Compound	Symmetry	System	Functional	Remark	Result
reaction Ru(C2H5)Cp(CO)2* → Ru(C2H5)(CO)2* + (Cp)* on Ru(10-11)	-	-	RPBE//rev-vdW-DF2	this method puts whole depositions too far uphill	reaction energy at infinite separation of the adsorbed species -1.45 eV
La₂Si₂O₇ glass	-	reaction La-O + H2S → La-SH + H-O of one molecule with one La-O bond, one reaction site selected for a low transition state, bond length 2.41 Å, 7 O on the attacked La, 1 Si and 2 La on the leaving O, angles to that bond at O of 97° and 121°	r²SCAN+rVV10	barely checked against measurements; a learned potential made the glass; other bonds change too; probably about 0.2 eV too low, to judge by coupled cluster on molecules; the search is unsure in glasses with a metal; the attacked bond doesn't fully break	transition-state energy relative to the gas-phase molecule and pristine glass -0.47 eV
wet-etch step in which aqueous OH⁻ breaks the Si-O bond of the SiO₂ cluster model Si(OSiH₃)(OH)₂-OSiH₃	-	without additional explicit water molecules, etchant 1 mol L⁻¹, associative route	LC-ωPBE-D3(BJ)/SMD//B3LYP-D4	this method missed its lab check; with so few waters the barrier may be far off	effective activation Gibbs energy at 25 °C (maximum rise above the lowest preceding minimum, reactants included) 61.3 kJ/mol; lg(k/s⁻¹) per bond from Eyring theory at 25 °C and c(etchant) = 1 mol/L 2.0
dissociation of adsorbed C₂H₆ into 2 adsorbed CH₃ on the Al-terminated Ni₂Al₃(10-11) surface	-	-	rev-vdW-DF2	this method missed its lab check	energy barrier for the surface reaction from the adsorbed initial state 2.23 eV; E_TS − E(gas-phase reactant) 2.01 eV
*N₂O → *NO + *N on Ir(111) predosed with oxygen to 9.7 atoms nm⁻²	-	1.03 nm² of surface per periodic cell	harmonic transition-state theory on RPBE//rev-vdW-DF2	the layer rearranges into a higher form than its reference, and a lower one may exist; the search may have missed a lower arrangement of the layer	300 °C reverse rate constant per site at unit coverages, log10(k/s⁻¹) 6.9; log₁₀ of the reaction probability per gas-surface collision at 300 °C, without blocking by the layer -20.3
hafnium nitride	Fm-3m	vacancy-assisted Be migration, substitutional on the N site, paired with V_N	PBEsol on r²SCAN geometries	the same calculation in r2SCAN missed its lab check	activation energy of diffusion at a fixed vacancy concentration 3.77 eV
baddeleyite-type hafnium oxide	-	Y-S pair (Y_Hf–S_O), charge 0, spin 1/2, on the O site with 3 Hf at a mean 2.08 Å, about C1 symmetry, nucleus: O with 3 Hf at 2.08 to 2.15 Å, 2.56 Å from the atom with the most spin	DD-PBE0 on HSE06 geometries	this charge is never the stable one	isotropic hyperfine interaction with the oxygen-17 nucleus -7.78 MHz; A_dip(¹⁷O) (A∥ = A_iso + 2A_dip) -5.58 MHz; e²qQ/h for ¹⁷O -1.36 MHz; net unpaired spin inside the atomic Voronoi polyhedron 0.033 electrons
boron nitride	F-43m	Si-C pair (Si_B–C_N), charge +1, spin 1/2, about C3v symmetry, nucleus: N with 3 B at 1.57 Å and 1 Si at 1.69 Å, 2.81 Å from the atom with the most spin, mean of 3 alike	DFT-HSE06	probably depends on the cell's size	PAW-sphere p spin population of the atom 0.021 electrons
perovskite SrHfO3 with 1 La for Sr and 1 K for Sr in 8 formula units	-	lowest arrangement found, stress-free, space group Pm, pseudocubic axes a ≤ b ≤ c	r²SCAN+rVV10	not checked against measurements	lattice constant a 4.073 Å; lattice constant b 4.073 Å; cell parameter along the c axis 4.084 Å; cell volume divided by the number of formula units 67.75 Å3; average cation–anion–cation bond angle between linked octahedra 157.9 °; largest absolute difference between a cell angle and 90° 0.3 °
Zr-doped 2H-MoTe₂ (P63/mmc) with 4.17% of Mo sites substituted (5.4×10²⁰ cm⁻³)	-	bulk van der Waals crystal, ordered neutral dopants, lattice fixed at undoped-host r2SCAN+rVV10 values, mm2 (C2v) site, without spin-orbit coupling	TASK on r²SCAN+rVV10 geometries	not checked against measurements; another form is close in energy, and other methods may prefer it	energy of the conduction valley at K relative to the band edge in the undoped host 0.027 eV; change on doping in the energy of the conduction valley at K relative to the band edge 0.025 eV; E_VBM − E_v(K) in the undoped host 0.038 eV; doping-induced change in the energy separation between the valence band maximum and the valence valley at K -0.039 eV
bare Re(0001) surface	-	reaction TiCl4 → TiCl3* + Cl* (dissociative adsorption), cell cross-section 1.05 nm² parallel to the surface	rev-vdW-DF2//r²SCAN+rVV10	not checked against measurements; other bonds change too	reaction energy relative to the separated reactants -2.53 eV
ordered Hf₀.₅Zr₀.₅O₂	Pc	vacancy-Sc pair (V_O–Sc_Hf), polar orthorhombic phase, Hf and Zr in alternate (001) planes, charge +2, spin 1/2, on the O site with 2 Hf and 1 Zr at a mean 2.11 Å, about C1 symmetry, nucleus: Sc with 6 O at 2.05 to 2.24 Å, part of the defect, 2.24 Å from the atom with the most spin	DFT-HSE06	-	net unpaired spin inside the atomic Voronoi polyhedron -0.008 electrons; PAW-sphere s spin population of the atom -0.001 electrons; PAW-sphere p spin population of the atom -0.001 electrons; atomic d spin population ρ_d (PAW sphere) -0.008 electrons
nickel	Fm-3m	under uniaxial tension along [111], all other stress components relaxed	DFT-PBEsol	-	true stress at 1% elongation 3.64 GPa; true stress at 2.5% elongation 8.68 GPa; true stress at 5% elongation 16.1 GPa; true stress at 7.5% elongation 22.4 GPa; true stress at 10% elongation 27.4 GPa; true stress at 12.5% elongation 31.3 GPa
single Sr atom on freestanding 1T-HfSe₂ monolayer with two Se vacancies at nearest sites on opposite faces	-	at the top of the penetration barrier	r²SCAN+rVV10	the spin state depends on the k-mesh	Hirshfeld moment on Sr 0.17 Bohr magnetons; total magnetisation 2 Bohr magnetons
the reaction SiH3N(CH3)2* → N(CH3)2* + SiH3* on Si-terminated PtSi(011) (axes b < a < c) precovered with 3.8 N(CH3)2 per nm²	-	1.58 nm² cell	rev-vdW-DF2	this method missed its lab check on clean surfaces' barriers	energy barrier for the surface reaction from the adsorbed initial state 0.49 eV
gaseous BFBr	-	name: bromofluoroboron	binary-encounter-Bethe (BEB) theory on G0W0 levels//ωB97X-D3(BJ)	not checked against measurements	total electron-impact ionization cross section at 70 eV 6.82 Å²; total electron-impact ionization cross section at 100 eV 6.63 Å²; total electron-impact ionization cross section at 200 eV 5.29 Å²; total electron-impact ionization cross section at 500 eV 3.14 Å²; total electron-impact ionization cross section at 1000 eV 1.91 Å²
cubic ZnO (100) slab model (rock salt, Fm-3m, 8 cation layers, no substrate)	-	2×2 slab, coverage of 2 H₂O per 36 Å² on each face	one-shot HSE06 on r²SCAN+rVV10 orbitals and geometries	the same calculation in r2SCAN+rVV10 missed its lab check	surface energy γ (mean of both faces, relative to the crystal and free H2O at 0 K) 0.23 J m-2; average adsorption energy E_ads per H₂O molecule, referenced to the clean slab (negative if favourable) -0.479 eV
a shorted capacitor of wurtzite ZnO (0001) between RhAl(110) electrodes	-	8 cation planes thick, CsCl-type RhAl strained to fit the film, abrupt single-domain model, at the interface that the polarization points away from	r²SCAN+rVV10	not checked against measurements; the electrode is strained by up to 6.0%	2D density of O(film)···Al(electrode) close contacts 11.1 per nm²; closest O(film)···Al(electrode) contact 1.89 Å; average O(film)–Al(electrode) contact distance 1.92 Å; 2D density of Zn(film)···Al(electrode) close contacts 2.2 per nm²; closest Zn(film)···Al(electrode) contact 2.72 Å; average Zn(film)–Al(electrode) contact distance 2.72 Å
bare GaN(10-10)	-	F atom (bonded to Ga of the surface) of the adsorbed product of the step WF6 → WF5* + F*, coverage 1.01 per nm²	PBEsol ΔSCF on r²SCAN+rVV10 geometries	its lab check passed, but had no case like this; the product may have lower forms	F 1s core-level binding energy (CLBE, from the surface's pre-adsorption vacuum level, aligned to one measured peak) 688.85 eV
pristine Pt(111)	-	Ga atom (in C2H5Ga; bonded to C, and to 3 Pt of the surface) of reacted GaEt3 (split into C2H5Ga (on Pt) and 2 × C2H5 (on Pt)), 0.94 nm⁻² coverage	r²SCAN+rVV10	other products may be lower	bond distance R(Ga–C) 1.95 Å; closest Ga–Pt contact distance to the surface 2.44 Å; longest Ga–Pt(surf) bond length 2.48 Å; perpendicular height above the outermost heavy atom of the adsorbate-free substrate 1.9 Å
Mo on Hf's site in a stack of monoclinic HfO2(010) between Mo(110) electrodes	-	10.4 Å from the electrode's outer plane at interface 1, in the monoclinic HfO2, at a site bonded to 7 O, 9.4×10¹³ per cm²	DFT-HSE06	one site in one model	defect charge state q at the Fermi level of the electrode -1 e; defect-to-electrode electron transfer (Bader charge analysis) -0.25; nearest-neighbour distance of the Mo atom (Mo–O) 2.020 Å; net Bader charge of the Mo atom 1.98 e
hydroxylated α-cristobalite SiO₂(101) with 4.9 single silanols per nm²	-	reaction O-SiH2(NEt2)* + O3 → O-SiH2(NEtCHMe-OOOH)* (oxidant's insertion; following O-H* + SiH2(NEt2)2 → O-SiH2(NEt2)* + HNEt2; the grafted Si is bonded to one O of the surface), cell cross-section 1.63 nm² parallel to the surface	r²SCAN+rVV10	not checked against measurements; an electron probably moves on adsorption; the surface has already gained unpaired spins	reactant adsorption energy (negative if bound) -0.51 eV
bare rutile GeO2(110)	-	ordered monolayer of the phosphonic acid C12H27O3P (R-PO(OH)2 → RPO3H* + H*, R = dodecyl, H* on a surface anion), 2.8 molecules per nm², 1 per cell	BEEF-vdW on rev-vdW-DF2 geometries	this kind of calculation missed its lab check; sensitive to the slab's thickness; such changes were mostly too negative	change in work function after coating, taken as the vacuum-level step with band bending neglected -2.33 eV
α-AlF₃(01-12) plus one AlF₃ unit	-	ligand transfer F* + In(CH3)3 → CH3* + InF(CH3)2, which hands CH3 to the added Al atom (originally bonded to 5 F), simulation cell with a 1.92 nm² cross-section parallel to the surface	r²SCAN+rVV10	-	new C–Al bond length in the product 1.91 Å